DFT results

CHGNet 0.3.0 (machine-learned potential) predicts that Y7TiN8 (space group Fmm2) (dopants close together) has a pair interaction energy E_int (negative values indicate attraction) of -0.053 eV.